[HISS] Cl_O in amorphous In-Ga-Zn-O (In:Ga:Zn = 3:2:1), O site with bonds to Ga (1.86, 1.95 Å) and In (2.15 Å) before defect formation, εF at the CBM, μ = ½E(Cl2) and ½E(O2) (remark: a learned potential made the glass; not checked against measurements; one site in one model; includes a lasting rearrangement of the glass): formation energy (charge +1) = 1.24 eV, formation energy (charge -1) = 3.05 eV
[DFT-LDA] wurtzite ZnO doped with 16.7% Mg on the cation sites, (0001) film, +2% biaxial strain, one Zn40Mg8O48 SQS, single-domain (remark: not checked against measurements): elastic constant C11 = 211 GPa, elastic constant C12 = 123 GPa, elastic constant C13 = 112 GPa, elastic constant C33 = 177 GPa, elastic constant C44 = 44 GPa
[r2SCAN meta-GGA] Al at the Cu/TiN coincidence phase boundary with (111) planes facing each other and Ti-terminated TiN, A = 0.66 nm² per solute, coincidence lattice of 4:3 surface meshes, azimuthal rotation 30°, TiN strained by -2.4% and -2.4% (remark: not checked against measurements; an idealized interface, with no sites tried inside the TiN): segregation energy from a substitutional site in bulk Cu (negative if bound) (most stable site) = -0.16 eV
[optB88-vdW//r²SCAN+rVV10] bare Ru(0001) surface, H2O adsorbed on a full inhibitor layer of ethanethiol (bound by EtSH → C2H5S* + ½ H2; 6.3 per nm²), cell footprint 1.57 nm² (remark: r2SCAN+rVV10 missed its lab check on layers' densities and losses): molecular adsorption energy (negative if bound) = -0.06 eV
[r2SCAN meta-GGA] underdense amorphous InGaZnO4 of density 5.53 g/cm³, Zn atom (bonded to 3 O; to 4 O without the defect; 2.55 Å from the defect) at interstitial H (charge -1; as a hydroxyl; nearest metals Ga at 2.3 Å, Zn at 2.6 Å, In at 2.8 Å, In at 2.8 Å and Zn at 2.9 Å) (remark: such values missed their lab check; a learned potential made the glass; it may ionize in a larger cell; metals trap two of the electrons, and in HSE06 such forms are almost never as stable as charge +1; includes a lasting rearrangement of the glass; the sign means little, as η is near 1): quadrupole coupling C_Q of ⁶⁷Zn = 44.3 MHz, field-gradient asymmetry η = 0.97
[PBE0-D3(BJ)/SMD//B3LYP-D4 with 12 explicit outer waters] aqueous half-reaction [SnF2(OH)4]²⁻ + 2 H⁺ + 2 e⁻ ⇌ [SnF2(OH)2]²⁻ + 2 H2O (remark: the method's mean absolute error on like measurements is 0.19 V): standard reduction potential vs SHE = 0.08 V
[r2SCAN meta-GGA] amorphous In-Ga-Zn oxide (In:Ga:Zn = 2:2:1), Ga atom (bonded to 4 O; 2.35 Å from the defect) at interstitial H (charge +1; as a hydroxyl; nearest metals Ga at 2.3 Å, Ga at 2.5 Å, Zn at 2.6 Å, In at 2.7 Å and Zn at 3.2 Å) (remark: not checked against measurements; a learned potential made the glass; without the cell's charged background, about 0.2 eV higher per unit of positive charge; with the core hole its sign may differ): initial-state Ga 1s binding-energy shift (relative to its element's mean in the defect-free film) = 0.07 eV, initial-state Ga 1s binding-energy shift (relative to the same atom without the defect) = 0.21 eV
[HSE06 hybrid DFT] PZT 50/50 (#160), point defect Y_Zr (remark: this charge state isn't settled): distance from the Y atom to its nearest neighbour, O (charge +3) = 2.17 Å, displacement of the Y atom from the lattice site (charge +3) = 0.16 Å, distance from the Y atom to its nearest neighbour, O (charge -1) = 2.13 Å, displacement of the Y atom from the lattice site (charge -1) = 0.15 Å
[r²SCAN+rVV10] t-phase ZrO2 (P42/nmc) doped with 12.5% Al (cation-site basis) and 6.25% F (anion-site basis), zero stress, one Zr28Al4O60F4 special quasirandom structure (SQS) (remark: the tetragonal cell is distorted, and is tetragonal only on average): density = 5.765 g/cm³, effective polar phonon frequency = 238 cm-1
[PBE0-D3(BJ)//ωB97X-D3(BJ)] electron ionization of gaseous PdI with loss of a neutral iodine atom to leave Pd⁺ + 2e⁻ (remark: not checked against measurements; includes a large, rough spin-orbit shift): thermochemical threshold energy at 0 K = 10.48 eV
[r²SCAN ΔSCF on r²SCAN+rVV10 geometries] Si(100)-(2×1), with one OH and one H on each dimer, and every OH on the same side of the row, O atom (in C3H6O2; bonded to C, and to Si of the surface) of reacted EtCOOH (inserted into a surface Si-Si bond), coverage 0.85 per nm² (remark: not checked against measurements; other products may be lower): core-level O 1s binding-energy shift (relative to O bonded to C in gaseous EtCOOH) = -1.71 eV, initial-state part of the O 1s shift (relative to O bonded to C in gaseous EtCOOH) = 0.74 eV, final-state (screening) part of the O 1s shift (relative to O bonded to C in gaseous EtCOOH) = -2.45 eV
[optB88-vdW//rev-vdW-DF2] NH2/δ-Ni2Si(100), Ni-terminated surface (lattice constants c > a > b), 1.05 nm² of surface per periodic cell (remark: not checked against measurements): mean formation energy per adsorbate (1.0 per nm², against NH3(g) and H2(g)) = -0.80 eV, mean formation energy per adsorbate (3.8 per nm², against NH3(g) and H2(g)) = -0.65 eV, mean formation energy per adsorbate (5.7 per nm², against NH3(g) and H2(g)) = -0.54 eV, mean formation energy per adsorbate (7.6 per nm², against NH3(g) and H2(g)) = -0.39 eV, mean formation energy per adsorbate (9.6 per nm², against NH3(g) and H2(g)) = -0.27 eV